## AlCaLuO4 [C2/m]
r²SCAN results
volume per atom: 11.0 Å^3/atom